| Formula | Case | Method | Remark | Result |
|---|---|---|---|---|
| amorphous In-Ga-Zn-O (In:Ga:Zn = 1:1:4) | Zn atom (bonded to 4 O; 3.87 Å from the defect) at an O vacancy holding two H (charge 0; as two H on metals; the missing O was bonded to 2 In and 2 Zn; nearest metals In at 2.0 Å, Zn at 2.1 Å, Zn at 2.2 Å, In at 2.9 Å and Ga at 3.1 Å) | r2SCAN | such values missed their lab check; a learned potential made the glass | ⁶⁷Zn NQCC (C_Q) 30.1 MHz; quadrupolar asymmetry parameter η_Q 0.85 |
| indium zinc oxide (amorphous, 1 In per 3 Zn) | Zn atom (bonded to 4 O at 1.95 to 2.00 Å) (the lower in coupling of 2 such), defect-free, quenched sample 7 | LAK on r2SCAN geometries | such values missed their lab check; a learned potential made the glass | ⁶⁷Zn NQCC (C_Q) -6.8 MHz |
| amorphous In-Ga-Zn oxide (In:Ga:Zn = 2:1:3) | Zn atom (bonded to 4 O; 3.76 Å from the defect) at an O vacancy holding one H (charge -1; as H on metal; the missing O was bonded to 3 In; nearest metals In at 2.1 Å, In at 2.6 Å, In at 2.6 Å, Ga at 2.6 Å and Ga at 3.1 Å) | r2SCAN | such values missed their lab check; a learned potential made the glass; the structure isn't a minimum in HSE06; it may ionize in a larger cell; metals trap two of the electrons, and in HSE06 such forms are almost never as stable as charge +1 | ⁶⁷Zn NQCC (C_Q) 15.0 MHz; quadrupolar asymmetry parameter η_Q 0.53 |
| amorphous In-Ga-Zn-O (In:Ga:Zn = 1:3:6) | Zn atom (neighbours O at 1.94, 1.97 and 2.05 Å; H at 1.62 Å; nearest metal Ga at 3.10 Å; 1.62 Å from the defect) at an O vacancy with one H 3.6 Å away (charge -1; as H on metal; the missing O was bonded to 4 Zn; the metals nearest to the vacant site are Zn at 1.6 Å, In at 1.6 Å, Zn at 1.9 Å, Zn at 3.3 Å and Zn at 3.5 Å) | HSE06 on r2SCAN geometries | such values missed their lab check; a learned potential made the glass; metals trap two of the electrons, and in HSE06 such forms are almost never as stable as charge +1 | ⁶⁷Zn NQCC (C_Q) 11.2 MHz; quadrupolar asymmetry parameter η_Q 0.13 |
| amorphous Ga-Zn oxide (Ga:Zn = 2:1) | Zn atom (neighbours O at 1.90, 1.94 and 1.99 Å; H at 1.73 Å; nearest metal Ga at 2.63 Å; 1.73 Å from the defect) at an O vacancy with one H 2.8 Å away (charge -1; as H on metal; the missing O was bonded to 2 Ga and 1 Zn; the metals nearest to the vacant site are Ga at 1.5 Å, Ga at 1.5 Å, Zn at 2.6 Å, Ga at 3.5 Å and Zn at 3.5 Å) | LAK on r2SCAN geometries | such values missed their lab check; a learned potential made the glass; metals trap two of the electrons | ⁶⁷Zn NQCC (C_Q) -19.7 MHz; quadrupolar asymmetry parameter η_Q 0.72 |
| amorphous Ga-Zn oxide (Ga:Zn = 1:2) | Zn atom (bonded to 4 O; 3.78 Å from the defect) at an O vacancy holding one H (charge +1; as H on metal; the missing O was bonded to 3 Ga; nearest metals Ga at 1.8 Å, Ga at 1.9 Å, Ga at 2.5 Å, Zn at 3.4 Å and Zn at 3.6 Å) | HSE06 on r2SCAN geometries | such values missed their lab check; a learned potential made the glass; includes a lasting rearrangement of the glass | ⁶⁷Zn NQCC (C_Q) -20.5 MHz |
| amorphous In-Ga-Zn-O (In:Ga:Zn = 4:1:1) | Zn atom (bonded to 5 O; 3.38 Å from the defect) at interstitial H (charge +1; as a hydroxyl; nearest metals In at 2.5 Å, Zn at 2.5 Å, In at 2.6 Å, In at 2.8 Å and In at 3.0 Å) | LAK on r2SCAN geometries | such values missed their lab check; a learned potential made the glass | ⁶⁷Zn NQCC (C_Q) -12.3 MHz |
| amorphous In-Zn oxide (In:Zn = 1:1) | Zn atom (neighbours O at 1.97, 2.04 and 2.04 Å; H at 1.58 Å; nearest metal Zn at 2.76 Å; 1.58 Å from the defect) at an O vacancy holding one H (charge -1; as H on metal; the missing O was bonded to 1 In and 2 Zn; nearest metals Zn at 1.8 Å, In at 2.4 Å, Zn at 2.4 Å, In at 3.4 Å and Zn at 3.7 Å) | HSE06 on r2SCAN geometries | such values missed their lab check; a learned potential made the glass; it may ionize in a larger cell; metals trap two of the electrons, and in HSE06 such forms are almost never as stable as charge +1 | ⁶⁷Zn NQCC (C_Q) -25.1 MHz; quadrupolar asymmetry parameter η_Q 0.07 |